Simulation summary

A missing O atom in o-HfO2 (Pca21) (charge +1, spin 1/2, on the O site with 3 Hf at a mean 2.10 Å, about C1 symmetry, nucleus: Hf with 6 O at 2.10 to 2.20 Å, with the most spin) was studied in DD-PBE0 on HSE06 geometries (remark: the electron may be partly the host's own), where its Voronoi spin population of the atom equals 0.252 electrons.
Within PBEsol on HSE06 geometries, the vacancy–Ge complex (v_Ga–Ge_Ga) in monoclinic Ga2O3 (charge -1, spin 1/2, on the Ga site with 4 O at a mean 1.84 Å and the Ga site with 4 O at a mean 1.84 Å, about Cs symmetry, nucleus: Ga with 4 O at 1.83 to 1.87 Å, 4.14 Å from the atom with the most spin, mean of 2 alike) (remark: this charge is never the stable one) is found to have a Voronoi spin population of the atom of 0.000 electrons.
Within r2SCAN on HSE06 geometries, the O–O complex (O_i–O_C) in 4H-SiC (P63mc) (4H polytype, charge +1, spin 1/2, on the hexagonal site of C, about Cs symmetry, nucleus: Si with 4 C at 1.88 to 1.90 Å, 3.05 Å from the atom with the most spin, mean of 2 alike) (remark: this charge is never the stable one) is found to have a Voronoi spin population of the atom of 0.008 electrons.
Within r2SCAN on HSE06 geometries, the Sn–In complex (Sn_Si–In_Si) in c-Si (charge 0, spin 1/2, about C3v symmetry, nucleus: Si with 3 Si at 2.34 to 2.35 Å and 1 Sn at 2.52 Å, 2.52 Å from the atom with the most spin, mean of 3 alike) is found to have a Voronoi spin population of the atom of 0.025 electrons.